Calculated properties

- α-cristobalite SiO2(101) surface with 4.9 single silanol groups/nm², reaction O-SiH2(OH)* + H2O → O-SiH(OH)2* + H2 (co-reactant's ligand exchange; following O-H* + SiH2(NEt2)2 → O-SiH2(NEt2)* + HNEt2 and then O-SiH2(NEt2)* + H2O → O-SiH2(OH)* + HNEt2; the grafted Si is bonded to one O of the surface), 1.63 nm² cell: transition-state theory on HSE06-D3(BJ)//r²SCAN+rVV10 with a ωB97M-V cluster correction (remark: r2SCAN+rVV10 missed its lab check on barriers; a higher saddle may lie on the way) log10 k for the surface reaction of the adsorbed reactant (k in s⁻¹, 300 °C) -2.7, log10 k for the surface reaction of the adsorbed reactant (k in s⁻¹, 400 °C) -0.7